compound	method	result
Bi (01-12)/Mg2PN3 (100)	r2SCAN+rVV10	smallest cross-interface atomic separation 2.98 Å; interfacial dipole energy 0.725 eV
I41md NbAs(001) on P-4m2 Si3Ge(110) [diamond structure (100)]	r2SCAN+rVV10	smallest cross-interface atomic separation 2.47 Å
MgB2 (10-10)/Pd3P2S8 (0001)	r2SCAN+rVV10	smallest cross-interface atomic separation 1.98 Å; interfacial dipole energy -1.26 eV
P63/mmc YSF(10-10) on Pm-3m PbTiO3(110)	r2SCAN+rVV10	smallest cross-interface atomic separation 1.96 Å; interfacial dipole energy 2.24 eV
P4/mmm Ba2Nb5O9(001) on Immm CsS(101)	r2SCAN+rVV10	smallest cross-interface atomic separation 2.32 Å; interfacial dipole energy 1.48 eV
Ba2ZnAs2 (110)/Si (111)	r2SCAN+rVV10	smallest cross-interface atomic separation 2.43 Å
PtSn2 (110)/LaScO3 (100)	r2SCAN+rVV10	smallest cross-interface atomic separation 2.10 Å; interfacial dipole energy 0.991 eV
CaPdF6 (01-12)/Si2N2O (100)	r2SCAN+rVV10	smallest cross-interface atomic separation 1.66 Å